With PBE, we obtain for WFeCo₂P₂ (space group Pmc2₁) (-3% biaxial strain in the (001) plane) a lattice constant a of 3.490 Å, a lattice constant b of 6.463 Å, a lattice constant c of 6.030 Å, a density of 10.24 g/cm³, a mean distance to the nearest neighbour of 2.215 Å and a shortest distance from Co to its first shell of neighbours of 2.115 Å. With PBE, we obtain for InGaPAs (space group I2₁2₁2₁) (-1.5% uniaxial strain along [010]) (remark: doubtful: the gap is so narrow that the bands may be inverted) a mean electron mass of 0.02 m_e.